First-principles data

Task: estimate the SevenNet-0+D3(BJ) (machine-learned potential) result for Pb3ZrTi2O9 (Pmm2) (+2% biaxial strain in the (001) plane).
Answer: strain energy per atom 5.509 meV/atom and half-trace of the in-plane stress tensor (compression negative) 3.347 GPa

Task: estimate the MACE-MPA-0 (machine-learned potential) result for Al1 Ga1 In1 O6 Sc1 (Cm) (-0.75% biaxial strain parallel to (001)).
Answer: strain energy per atom 1.240 meV/atom and half-trace of the in-plane stress tensor (compression negative) -2.196 GPa

Task: estimate the PBEsol result for Cd1 O6 Sn1 Ti2 (R3) (shear strain of +1.8% between the [0001] and [11-20] directions).
Answer: strain energy per atom 0.405 meV/atom and shear stress τ 0.577 GPa

Q: What does SevenNet-0 (machine-learned potential) give for Al1 Cr1 N2 W2 (P4mm) (-1.5% biaxial strain in (001), no Poisson relaxation) (remark: doubtful: it relaxed to a cell whose proportions differ from the given one's by over 8%)?
A: The strain energy per atom is 15.12 meV/atom and the half-trace of the in-plane stress tensor (compression negative) is -15.41 GPa.

Q: What does PBE give for ordered Zr0.5Ti0.5O2 (Pmn2_1) (-1% biaxial strain parallel to (001))?
A: The strain energy per atom is 1.081 meV/atom and the half-trace of the in-plane stress tensor (compression negative) is -0.900 GPa.

Task: estimate the MACE-MPA-0 (machine-learned potential) result for Cl2 Co2 O5 Sr3 (I4/mmm) (+2% biaxial strain parallel to (001)).
Answer: strain energy per atom 5.163 meV/atom and half-trace of the in-plane stress tensor (compression negative) 2.608 GPa

Task: estimate the MACE-MPA-0 (machine-learned potential) result for Cu1 Ni2 Ru2 (C2/m) (-2.4% biaxial strain in (100), no Poisson relaxation).
Answer: strain energy per atom 23.69 meV/atom and half-trace of the in-plane stress tensor (compression negative) -13.72 GPa

Task: estimate the PET-OMat-S (machine-learned potential) result for Ba2SrTi3O9 (Cmm2) (-3.6% biaxial strain in the (010) plane) (remark: doubtful: the cell's symmetry or starting geometry may have kept it from a lower structure).
Answer: strain energy per atom 29.39 meV/atom and half-trace of the in-plane stress tensor (compression negative) -8.778 GPa

Q: What does LDA give for ordered Ga0.4In0.2Al0.4N (R3m) (+2% biaxial strain in (0001), no Poisson relaxation)?
A: The strain energy per atom is 13.76 meV/atom and the half-trace of the in-plane stress tensor (compression negative) is 11.53 GPa.

Task: estimate the MACE-MPA-0 (machine-learned potential) result for Al3 C5 Ta3 (P6_3/mmc) (+0.5% [1-100] uniaxial strain).
Answer: strain energy per atom 0.329 meV/atom and uniaxial stress (tension positive) 1.876 GPa

Q: What does PBE give for ordered AgTa0.5Nb0.5O3 (R3) (+4.5% biaxial strain parallel to (0001))?
A: The strain energy per atom is 31.89 meV/atom and the half-trace of the in-plane stress tensor (compression negative) is 8.347 GPa.

Q: What does PET-OMat-S (machine-learned potential) give for Mo2 W5 (Fmmm) (+3% biaxial strain in (001), no Poisson relaxation)?
A: The strain energy per atom is 53.87 meV/atom and the half-trace of the in-plane stress tensor (compression negative) is 16.68 GPa.

Q: What does PBE give for As1 Na1 Zn1 (P4/nmm) (+2.25% biaxial strain parallel to (001))?
A: The strain energy per atom is 5.398 meV/atom and the half-trace of the in-plane stress tensor (compression negative) is 1.811 GPa.

Task: estimate the PET-OMat-S (machine-learned potential) result for ordered Hf0.5Zr0.5NiSi2 (Pm) (-1.5% biaxial strain parallel to (001)).
Answer: strain energy per atom 3.547 meV/atom and half-trace of the in-plane stress tensor (compression negative) -2.581 GPa

Task: estimate the PET-MAD-S 1.6 (machine-learned potential) result for a sheet of S4 Sn1 Ti1 (biaxial in-plane strain ε = +1.2%).
Answer: strain energy per atom 2.964 meV/atom and mean in-plane stress (σxx + σyy)/2 (negative in compression) 1.056 N/m

Q: What does PET-OMAD-S (machine-learned potential) give for Ta1 W1 (Cmme) (-0.5% biaxial strain parallel to (100))?
A: The strain energy per atom is 0.753 meV/atom and the half-trace of the in-plane stress tensor (compression negative) is -1.453 GPa.

Q: What does EAM (force field) give for Co1 Cu6 Pt1 (P-6m2) (-0.75% biaxial strain parallel to (0001))?
A: The strain energy per atom is 1.344 meV/atom and the half-trace of the in-plane stress tensor (compression negative) is -2.527 GPa.

Q: What does PBE give for half-Heusler ZrPdSn (-1.5% biaxial strain parallel to (111))?
A: The strain energy per atom is 6.969 meV/atom and the half-trace of the in-plane stress tensor (compression negative) is -3.488 GPa.

Task: estimate the PET-MAD-S 1.6 (machine-learned potential) result for a sheet of Hg6 O7 Si2 (ε = +2.4% along the shortest lattice translation, zero transverse strain).
Answer: strain energy per atom 1.995 meV/atom and uniaxial membrane stress (negative in compression) 0.722 N/m

Task: estimate the PET-OMAD-S (machine-learned potential) result for C40 TaSi2 (+3% uniaxial deformation along [1-100], cell otherwise fixed).
Answer: strain energy per atom 12.66 meV/atom and uniaxial stress (tension positive) 9.021 GPa

Task: estimate the r²SCAN result for Nb1 O5 Ta1 (Pm) (+1.6% biaxial strain parallel to (001)).
Answer: strain energy per atom 10.58 meV/atom and half-trace of the in-plane stress tensor (compression negative) 7.584 GPa

Task: estimate the GFN1-xTB (tight binding) result for ordered InP0.5As0.5 (Pm) (+1% biaxial strain parallel to (001)).
Answer: strain energy per atom 1.655 meV/atom and half-trace of the in-plane stress tensor (compression negative) 0.964 GPa

Task: estimate the PBE result for Pb1 Se1 Sn1 Te1 (P4/mmm) (+3% uniaxial deformation along [001], cell otherwise fixed).
Answer: strain energy per atom 8.873 meV/atom and uniaxial stress (tension positive) 2.804 GPa

Q: What does PET-OMAD-S (machine-learned potential) give for Pb1 Se5 Sn4 (I4/mmm) (+2.4% uniaxial deformation along [100], cell otherwise fixed)?
A: The strain energy per atom is 3.592 meV/atom and the uniaxial stress (tension positive) is 1.721 GPa.